First-principles data

Within LAK on r2SCAN geometries, an O atom (bonded to 1 In, 1 Ga and 1 Zn; 3.30 Å from the defect) at an O vacancy holding one H (charge -1; as H on metal; the missing O was bonded to 2 In, 1 Ga and 1 Zn; nearest metals In at 1.3 Å, In at 2.1 Å, Ga at 2.3 Å, Zn at 2.7 Å and Ga at 3.4 Å) in amorphous InGaZnO4 (cooled at 3 K/ps) (remark: such values missed their lab check; a learned potential made the glass; metals trap two of the electrons, and in HSE06 such forms are almost never as stable as charge +1) is found to have a C_Q (e²qQ/h) of ¹⁷O of 4.11 MHz.
Within HSE06-D3(BJ)//r2SCAN+rVV10 with a CCSD(T) cluster correction, the reaction O-H* + GeCl4 → O-GeCl3* + HCl (first ligand exchange) on α-cristobalite SiO2(101) with 4.9 single silanols per nm² (1.63 nm² cell) (remark: r2SCAN+rVV10 missed its lab check on barriers; a higher saddle may lie on the way) is found to have an energy barrier relative to the adsorbed reactants of 0.92 eV, an energy of the transition state with respect to the infinitely separated reactants of 0.44 eV, a reverse barrier height measured from the adsorbed product state of 1.05 eV and an overall E_a (max. rise from any state to a later state, incl. desorption) of 0.92 eV.
Within RPBE//r2SCAN+rVV10, the reaction Te (adatom) + As (top layer) → Te (top layer) + As (adatom) (an adatom's exchange into the top layer) on clean InAs (110) facet (1.57 nm² cell) (remark: not checked against measurements; a lower path may exist) is found to have a forward reaction barrier, E_a,fwd of 1.08 eV and an E_a,rev of 0.82 eV.
Within DFT (r2SCAN), As incorporated on the Ga sublattice in zinc blende gallium monophosphide in #216 (charge 0) (remark: such values missed their lab check, which had only other elements) is found to have a phosphorus 2p initial-state chemical shift in binding energy, referenced to the perfect lattice and averaged over the 3 atoms in the lower-valued of 2 distinct sets lying 2.5 Å from the centre of the defect of 0.05 eV, a P 2p BE(defective) − BE(pristine), initial state only, single atom, higher-valued of 2 kinds of site at 2.5 Å from the defect centre of 0.30 eV, a Ga 2p core-electron binding energy shift ΔCEBE referenced to defect-free bulk (initial-state model, mean of 3 atoms at a distance of 3.8 Å from the defect centre) of 0.01 eV, a gallium 2p initial-state chemical shift in binding energy, referenced to the perfect lattice and averaged over the 5 atoms in the lower-valued of 2 distinct sets lying 3.9 Å from the centre of the defect of -0.04 eV and an average initial-state Ga 2p core-level shift (CLS, binding-energy scale) from pristine bulk for 3 atoms in the shell 3.9 Å from the defect center, higher in value of the shell's 2 environments of 0.06 eV.